With r2SCAN meta-GGA, we obtain for HfVP in Pnma a net spin moment of 0.00 μ_B/atom.
With r2SCANh, we obtain for Ba7CrNb16O48 in Pm a calculated energy band gap of 1.59 eV.
With r2SCAN meta-GGA, we obtain for the (111) surface of WPd12 in Im-3 a specific surface energy of 1.68 J/m^2.
Calculations on CsLa2PS2 in R-3m with r2SCAN+rVV10 yield a shear elastic modulus of 27 GPa and a Young modulus of 70 GPa.
With r2SCAN+U+rVV10, we obtain for Sr2NiF6 in P21/c a bulk modulus K of 87 GPa.
With r2SCAN meta-GGA, we obtain for Th2SnO5 in P4/nmm a D_calc of 8.80 g/cc, a decomposition energy (negative if stable) of 32 meV/atom and a crystal binding energy relative to isolated atoms of 7.13 eV/atom.
Calculations on PbThI6 in P-31c with r2SCAN+rVV10 yield a volume of 45.5 Å³/atom.
With r2SCAN meta-GGA, we obtain for Sc3Ti4WRu4Os4 in Fm-3m a net spin moment of 0.00 μ_B/atom.
Calculations on the TiFeCo2(101) surface in P4/mmm with r2SCAN meta-GGA yield a workfunction of 4.32 eV.
Calculations on Cu2WTe4 in I-42m with HSE06 hybrid DFT yield a calculated energy band gap of 1.11 eV.
With r2SCAN meta-GGA, we obtain for CdZn2As2 in P42/nmc a net spin moment of 0.00 μ_B/atom.
With r2SCAN+rVV10, we obtain for the Ta2WSiTe6(010) surface in Pnma an E_vac − E_VBM of 4.66 eV.
Calculations on the (001) surface of Hf12Re5Os4Au5 in C2/m with r2SCAN meta-GGA yield a specific surface energy of 1.30 J/m^2.
With r2SCAN meta-GGA, we obtain for Na2Sr4(O2)5 in C2/c a D_calc of 4.09 g/cc, a decomposition energy (negative if stable) of 14 meV/atom and a crystal binding energy relative to isolated atoms of 4.22 eV/atom.
Calculations on La4Pt6O19 in P-3m1 with r2SCAN meta-GGA (remark: the magnetic order is undecided) yield a net spin moment of 0.07 μ_B/atom.
With the study of a defect (r2SCAN+rVV10, along one configuration coordinate), we obtain for Ge_N in orthorhombic ZnSiN2 a full width at half maximum of the defect emission at 300 K of 0.46 eV and a defect electron-phonon coupling strength (Huang-Rhys S) of 7.3.
With r2SCAN+rVV10, we obtain for MoTeF12 in P21/m a net spin moment of 0.00 μ_B/atom.
With r2SCAN meta-GGA, we obtain for Hf6Ge7Se7 in I4/mmm a net spin moment of 0.00 μ_B/atom.
Calculations on LiBe2AlTe4 in Pc with r2SCAN meta-GGA yield a shear elastic modulus of 25 GPa and a Young modulus of 64 GPa.
Calculations on the Al2TeS2(110) surface in I41md with r2SCAN meta-GGA yield a r²SCAN adsorption energy E_ads of molecularly adsorbed NH3 of -1.70 eV.
Calculations on NaCu3Ti4O12 in P-1 with r2SCAN meta-GGA (remark: the magnetic order is undecided) yield a net spin moment of 0.20 μ_B/atom.
With r2SCAN meta-GGA, we obtain for MnOs2 in P2/m a heat of formation of -0.03 eV/atom.
With r2SCAN+rVV10, we obtain for the Ag13Cu4Te3I15(100) surface in Pmm2 a specific surface energy of 0.20 J/m^2.
With r2SCAN meta-GGA, we obtain for ScMn2N in P4/nmm a heat of formation of -1.02 eV/atom.
With r2SCAN meta-GGA, we obtain for the ZrMnAl(110) surface in Imma a workfunction of 3.96 eV.
Calculations on TlIn3O3(OH)5F in Cm with HSE06+D3 yield a calculated energy band gap of 2.91 eV.
Calculations on Cs5AuSe2 in I4/mcm with HSE06 hybrid DFT yield a calculated direct gap Eg^dir of 1.65 eV and a calculated band gap including spin-orbit coupling of 1.53 eV.
Calculations on RbCu in Fm-3m (no spin) with r2SCAN meta-GGA yield a volume of 43.4 Å³/atom.
With an estimate of Ce³⁺'s light (r2SCAN+U ΔSCF and a learned potential's force constants), we obtain for CaLu2O4 in Pnma a Ce(III) luminescence Stokes shift (est.) of 0.40 eV and an estimated PL linewidth of each Ce(III) doublet component at T = 300 K of 249 meV.
With DFT-LDA, we obtain for Ir3PtSn4 in Pmn21 a D_calc of 13.62 g/cc, a decomposition energy (negative if stable) of 4 meV/atom and an electronic density of states at the Fermi level N(EF) of 0.40 per eV per atom.
With r2SCAN meta-GGA, we obtain for TmNi4P2 in P42/mnm a bulk modulus K of 188 GPa.
With r2SCAN meta-GGA, we obtain for CsMn3WSi8O24 in P2 a volume of 13.9 Å³/atom.